Computed values

Neutral H at an interstitial site (H_i) in trigonal IrNaRbF6 (space group P312, no. 149) (27-atom cell) was studied in PBE0, where its calculated maximum gap around the Fermi energy equals 2.369 eV, its calculated E_LUMO − E_HOMO equals 0.628 eV, its cell spin magnetic moment equals 2 Bohr magnetons and its max. atomic spin moment m_s equals 0.636 Bohr magnetons.